| Compound | Case | Theory | Remark | Final-state (FS) bond length of the new Mo–Ge bond [Å] |
|---|---|---|---|---|
| H/Si0.5Ge0.5(100)-(2×1) (two H per dimer, one on each atom) | reaction Ge-H* + MoF6 → Ge-MoF5* + HF, surface cell area 1.22 nm² | r2SCAN+rVV10 | one random arrangement of the alloy | 2.60 |